Calculations on Tl3Er2TmS6 (space group C2/m, no. 12) with r2SCAN+rVV10 yield an E_form of -1.7 eV/atom.